{"formula": "an O vacancy near the interface of SiO2 on 4H-SiC(11-20)", "case": "4.9 Å into the amorphous SiO2 from interface 1, at a site bonded to 2 Si", "xc": "HISS", "remark": "one site in one model; not converged with the cell's size; the same calculation in HSE06 missed its lab check", "disproportionation energy U_eff for 2 D^q → D^(q+1) + D^(q−1), q = +1 [eV]": -1.32}